First-principles data

| formula | space group | system | theory | remark | result | experimental value |
|---|---|---|---|---|---|---|
| near-interface O vacancy in HfSiO4/Si(001) | - | 1.2 Å into the amorphous HfSiO4 from interface 2, the lower (001) face of Si against HfSiO4, at a site bonded to 1 Hf + 1 Si, Fermi level at the VBM of Si, against O2 molecules | DFT-HSE06 | one site in one model; not converged with the cell's size; a lower structure may be missing; not checked against measurements | formation energy (charge +2) 6.04 eV | - |
| glassy InGaZnO4 | - | reaction In-O + HF → In-F + H-O of one molecule with one In-O bond, one typical site: 2.13 Å bond, attacked In with 6 O neighbors, leaving O with 1 Ga and 2 In neighbors, angles to the bond 98° and 136° | r²SCAN on r²SCAN+rVV10 geometries | the same calculation in r2SCAN+rVV10 missed its lab check on reaction energies; a learned potential made the glass; other bonds change too; the search is unsure in glasses with a metal; the molecule falls apart with no barrier; the attacked bond doesn't fully break | reaction energy (from the free gas and the empty glass, negative if favourable) -0.52 eV | - |
| C on O's site with added H near the interface of amorphous Al2O3 on amorphous InGa3Zn2O8 | - | 1.0 Å into the amorphous InGa3Zn2O8 from interface 1 | TASK | one site in one model; a metastable level in HSE06; the glass itself may hold the carrier; the passivant doesn't stay bonded at the defect; a nearby site is lower; a lower state of another sort isn't counted; includes a wider rearrangement of the stack; an unsure charge correction; its depth differs with its charge; the same calculation in HSE06 missed its lab check | transition level above valence band of amorphous InGa3Zn2O8 (+5/+4) 2.37 eV | - |
| hydroxylated (0001) slab of hexagonal La2O3 bearing 10.0 OH per square nanometer of surface | - | reaction O-H* + O-AlMe2* → (O)2AlMe* + CH4 (later ligand exchange; following O-H* + AlMe3 → O-AlMe2* + CH4; the grafted Al is bonded to one O and one OH of the surface), surface cell area 1.20 nm² | RPBE//r²SCAN+rVV10 | r2SCAN+rVV10 missed its lab check on barriers; may be largely strain; other bonds change too | activation barrier 1.36 eV; reverse barrier (from the adsorbed products) 1.68 eV | - |
| substitutional P on an Si site at the coincidence interface between tetragonal MoSi2(110) and TiN(001) | - | area per solute 1.06 nm², supercell with 6:12 surface cells, rotation angle 1.7°, in-plane strains in TiN of 2.7% and -3.8% | RPBE | the same calculation in r2SCAN missed its lab check; an idealized interface, with no sites tried inside the TiN | Rice-Wang change in the work of separation per solute atom (negative if embrittling) (solute on the MoSi2 fracture surface) 0.18 eV | - |
| missing O atom with Se added, near the boundary of amorphous SiO2 on amorphous InGaZnO4 | - | 0.8 Å from interface 1 on the amorphous InGaZnO4 side | DFT-HSE06 | one site in one model; a lower structure may be missing; not checked against measurements | binding energy (positive if bound) relative to a free Se atom (charge +2 before and after) 1.27 eV; binding energy (positive if bound) relative to a free Se atom (Fermi level at the CBM of amorphous InGaZnO4) 2.62 eV | - |
| the reaction Ni(CH2CHCH2)Cp(g) → Ni(s) + CpH(g) + 1/3 CH3CHCH2(g) + C2H2(g) | - | - | ωB97M-V with measured sublimation enthalpies | this method missed its lab check | reaction enthalpy at 298 K 0.77 eV | - |
| 4H-SiC | P63mc | titanium–fluorine defect pair (Ti_Si–F_i), 4H polytype, charge 0, spin 1/2, on the quasi-cubic site of Si, about Cs symmetry, nucleus: Si with 4 C at 1.81 to 1.96 Å and 1 Ti at 2.58 Å, 2.58 Å from the atom with the most spin | DD-PBE0 on HSE06 geometries | this charge is never the stable one; rough, as it's sensitive to the k-mesh; the isotropic part lacks core polarization | isotropic ²⁹Si hyperfine coupling a -4.78 MHz; axial ²⁹Si hyperfine coupling b (A∥ = a + 2b) -0.94 MHz | - |
| CH2C(O)CHC(O)O(ads) on Rh(100) | - | - | rev-vdW-DF2 | - | shortest bond from adsorbate C to surface Rh 2.13 Å; shortest bond from adsorbate O to surface Rh 2.11 Å; longest C-C bond length within the adsorbate 1.47 Å; longest C-O bond length within the adsorbate 1.34 Å | - |
| Al3 Sc1 | Pm-3m | L1_2, 4 GPa constant pressure, shear in the [11-2] direction on the (111) plane, other stress components relaxed, stress and strain referenced to the state under pressure | DFT-PBEsol | - | true shear stress (at 1.4% shear strain) 1.21 GPa; true shear stress (at 3.5% shear strain) 2.91 GPa; true shear stress (at 7% shear strain) 5.26 GPa; true shear stress (at 10.5% shear strain) 6.79 GPa; true shear stress (at 12.2% shear strain) 7.18 GPa; true shear stress (at 14% shear strain) 7.32 GPa | - |
| wurtzite GaN | - | iron–tin defect pair (Fe_Ga–Sn_Ga), charge +1, spin 5/2, about Cs symmetry, nucleus: Ga with 4 N at 1.95 Å, 3.18 Å from the atom with the most spin | DFT-HSE06 | the isotropic part lacks core polarization | principal ⁶⁹Ga hyperfine value (smallest in size) 3.26 MHz; principal ⁶⁹Ga hyperfine value (middle in size) 3.96 MHz; principal ⁶⁹Ga hyperfine value (largest in size) 7.05 MHz | - |
| I adsorbed on clean Ge(100)-p(2×2) with tilted dimers, 7.8 atoms/nm² | - | reaction HI(g) → I(surface) + 1/2 H2(g), surface unit cell of 1.28 nm² | rev-vdW-DF2//r²SCAN+rVV10 | r2SCAN+rVV10 missed its lab check on metals; a rebuilt layer, which a real surface needn't reach | mean reaction energy (from zero up to this coverage) -1.15 eV | - |
| alpha-Al2O3 | R-3c | Na on Al's site, net spin 2 μB at charge +2 and 3 μB at charge +1, in a metastable form at charge +1 | HISS | the spin is unsure; a lower electronic state was found; such values missed their lab check | effective phonon energy (charge +2, along the +2/+1 configuration coordinate) 87 meV; relaxation energy (charge +1, from the geometry of charge +2) 5.41 eV; Huang Rhys factor (charge +1, from the geometry of charge +2) 99; effective phonon energy (charge +1, along the +2/+1 configuration coordinate) 53 meV; emission width at 0 K (electron capture at charge +2) 1.61 eV | - |
| amorphous indium gallium zinc oxide with an atomic ratio of In:Ga:Zn = 2:1:2 | - | In atom (bonded to 6 O; 3.89 Å from the defect) at an O vacancy (charge 0; the missing O was bonded to 1 In and 3 Zn; nearest metals Zn at 1.5 Å, In at 1.9 Å, Zn at 2.3 Å, Zn at 2.5 Å and Zn at 3.7 Å) | DFT-r2SCAN | such values missed their lab check, which had only other elements; a learned potential made the glass; the sign means little, as η is near 1 | quadrupole coupling C_Q of ¹¹⁵In 131 MHz; field-gradient asymmetry η 0.90 | - |
| amorphous indium gallium zinc oxide with an atomic ratio of In:Ga:Zn = 4:1:1 | - | O atom (of those within 4 Å) whose 1s level changes most at an O vacancy holding two H (charge 0) | LAK on r²SCAN geometries | such values missed their lab check; a learned potential made the glass; some sites include a lasting rearrangement of the glass | size of the quadrupole coupling C_Q of ¹⁷O (mean over 7 sites) 3.51 MHz; size of the quadrupole coupling C_Q of ¹⁷O (lowest of 7 sites) 2.33 MHz; size of the quadrupole coupling C_Q of ¹⁷O (highest of 7 sites) 5.37 MHz; scatter (1σ) of the size of the quadrupole coupling C_Q of ¹⁷O (over 7 sites) 1.06 MHz | - |
| O vacancy in the vicinity of the a-SiO2/a-ZrO2 interface | - | 2.0 Å from interface 2 in a-ZrO2, coordinated by 3 Zr | DFT-r2SCAN | one site in one model; a metastable level in HSE06; the glass itself may hold the carrier; not converged with the cell's size; the same calculation in HSE06 missed its lab check | transition level above valence band of amorphous ZrO2 (+1/0) 3.72 eV | - |
| Al1 As8 Ga7 | F-43m | strontium substituting for gallium (Sr_Ga), ordered alloy, 24g site, 4 As nearest neighbours at a mean 2.46 Å, elemental reservoirs | r²SCAN with HSE06 band edges | not converged with the cell's size; not checked against measurements | formation energy with Fermi level in mid gap 1.05 eV; most stable charge with Fermi level in mid gap -1 e | - |
| aqueous [Ag(C2HO4)(H2O)2] | - | distorted T-shaped, singlet, ligand bound by 1 carboxyl O, protonated at carboxyl O; ligand, in any protonation state: oxalate | ωB97M-V/SMD//B3LYP-D4 with no outer waters | - | HOMO energy -9.723 eV; LUMO energy (may be a diffuse state) 0.365 eV; continuum solvation energy -115.1 kJ/mol; dipole moment 13.56 D | - |
| protolysis reaction YCl3(g) + HN(CH3)2(g) → Y(N(CH3)2)Cl2(g) + HCl(g) | - | - | ωB97X-D3(BJ) | - | Y-N distance (new bond in the first product) 2.09 Å; Y-N Mayer bond order (new bond in the first product) 1.00; Hirshfeld charge on the Y in the first product 0.85 e; H-Cl distance (new bond in the second product) 1.28 Å; H-Cl Mayer bond order (new bond in the second product) 0.99 | - |
| bare (111)-oriented platinum surface | - | ordered monolayer of the phosphonic acid C10H6F17O3P (R-PO(OH)2 → RPO3* + H2, R = 1H,1H,2H,2H-perfluorodecyl), molecules packed at 2.5 per nm², 1 to a cell | rev-vdW-DF2 | - | number of gauche bonds in the tails 0 per cell; mean number of bonds to the surface 3 per molecule; mean bond length from the molecule's O to the surface's Pt 2.08 Å | - |
| rutile MgF2 | P42/mnm | Pb on Mg's site | G0W0 from r²SCAN + r²SCAN relaxation energies | spin-orbit coupling matters here, and is left out; an unsure finite-size correction; the host's gap may be too narrow; not converged with the cell's size; not checked against measurements | transition level above valence band (+2/+1) 3.62 eV | - |
| Mo diffusion along the [1-210] symmetric tilt boundary with a (10-11) boundary plane in hcp Ru | - | - | DFT-PBEsol | the same calculation in r2SCAN missed its lab check | migration barrier of the pair of substitutional Mo and a vacancy on Ru sites (along [1-210]) 1.96 eV; migration barrier of the pair of substitutional Mo and a vacancy on Ru sites (along [10-1-2]) 2.68 eV | - |
| adsorbed SiClI3 on Co/Si-terminated CoSi2(110) | - | - | detailed balance with unit sticking on rev-vdW-DF2 | this method missed its lab check on binding energies | log10 of the desorption rate constant in s⁻¹ (200 °C) 5.7; log10 of the desorption rate constant in s⁻¹ (300 °C) 7.6; log10 of the desorption rate constant in s⁻¹ (400 °C) 9.0 | - |
| ZB GaAs | - | copper substituting for gallium (Cu_Ga), N↑ − N↓ equivalent to 2 μB at q = 0 and 1 μB at q = -1 | DD-r²SCAN | - | transition level above valence band (0/-1) 0.27 eV; transition level below conduction band (0/-1) 1.08 eV | GaAs (F-43m): defect level above the valence band 0.44 eV (for Cu, deep acceptor), defect level above the valence band 0.156 eV (for Cu, Cu-related acceptor) |
| gas-phase oxidative addition of SiH4 to Mo(CH2CHCHCH2)2 to form MoH(CH2CHCHCH2)2(SiH3) | - | - | ωB97M-V//ωB97X-D3(BJ) | this method missed its lab check on transition metals' reaction enthalpies; the bond is only partly broken in the product | reaction enthalpy at 298 K -144.2 kJ/mol; Gibbs energy of reaction at 100 °C and 1 bar -79.1 kJ/mol; Gibbs energy of reaction at 200 °C and 1 bar -61.8 kJ/mol; Gibbs energy of reaction at 300 °C and 1 bar -44.7 kJ/mol; Gibbs energy of reaction at 400 °C and 1 bar -27.8 kJ/mol | - |
| HBr/Y2O3(111) (bixbyite phase, coverage 9.3 nm⁻², clean starting surface) | - | surface unit cell of 1.94 nm² | r²SCAN+rVV10 | a rebuilt layer, which a real surface needn't reach; from a provisional projection | mean Br-Y ICOHP (added Br bonded to 3 Y) -2.15 eV; mean Br-Y bond order ICOBI (added Br bonded to 3 Y) 0.34 | - |
| the gas-phase reaction HfI3 → HfI2 + I | - | - | CCSD(T)//PBE0-D3(BJ) | not checked against measurements | reaction enthalpy at 298 K 346.7 kJ/mol | - |
| N1 Ta1 | Fm-3m | - | DFT-r2SCAN | not checked against measurements | bulk ballistic conductance per area at 300 K (along [10-1]) 1.65 ×10¹⁵ S/m² | - |
| MFM capacitor at V = 0 (film: Pca21 ZrO2 (001), both electrodes: Ir (111)) | - | thickness 8 cation planes, fcc-Ir strained in plane to the ferroelectric, atomically sharp interfaces, monodomain, polarization with respect to the cubic fluorite phase | PBEsol on r²SCAN+rVV10 geometries | the same calculation in HSE06 missed its lab check; the electrode is strained by up to 6.2% | hole barrier (interface that the polarization points toward) 1.70 eV | - |
| gaseous BMe3(NHMe2)⁺ | - | doublet, cation of: (dimethylamine)trimethylboron | ωB97X-D3(BJ) | - | Hirshfeld charge on the B atom 0.17 e; least positive Hirshfeld charge on one methyl ligand 0.00 e; most positive Hirshfeld charge on one methyl ligand 0.24 e; Hirshfeld charge on the dimethylamine ligand 0.59 e; Hirshfeld spin population on the B atom 0.14; lowest Hirshfeld spin population on one methyl ligand 0.07 | - |
| Mo | Im-3m | B-C interstitial pair, 108-site supercell, B–C distance 1.64 Å, 3 shared host neighbors, B coordinated by 6 Mo and C by 6 Mo | RPBE on rescaled r²SCAN geometries | not checked against measurements; the interaction reaches far, so further shells and periodic images may matter | binding energy (positive if they attract) -0.129 eV | - |
| amorphous indium gallium zinc oxide with an atomic ratio of In:Ga:Zn = 1:4:1 | - | In atom (bonded to 6 O; 3.27 Å from the defect) at an O vacancy holding two H (charge +2; as one H on metal and a hydroxyl; the missing O was bonded to 1 In, 1 Ga and 2 Zn; nearest metals Zn at 1.9 Å, Zn at 2.0 Å, Ga at 2.2 Å, In at 2.4 Å and Ga at 3.5 Å) | LAK on r²SCAN geometries | such values missed their lab check, which had only other elements; a learned potential made the glass; the structure isn't a minimum in HSE06; the sign means little, as η is near 1 | quadrupole coupling C_Q of ¹¹⁵In 238 MHz | - |